compound; space group; functional; formation energy per atom [eV atom⁻¹]
rhombohedral Al₂B₃As₅; R3m, #160; DFT-PBEsol; 0.0